Computed values

According to r²SCAN, a Pt atom occupying a Sn lattice site in perovskite barium tin oxide (1 in 7) has a unit-cell edge length a of 4.119 Å, a mean dopant–neighbour distance over the 6 closest atoms of 2.045 Å and a volumetric strain based on volume per atom of -0.909 %.

According to GGA-PBEsol, La substituting for Ba in BaCeI4 (C2/c) (1 in 4) has a unit-cell edge length a of 10.14 Å, a b-axis lattice constant of 14.71 Å, a mean dopant–neighbour distance over the 8 closest atoms of 3.359 Å and a volumetric strain based on volume per atom of -2.540 %.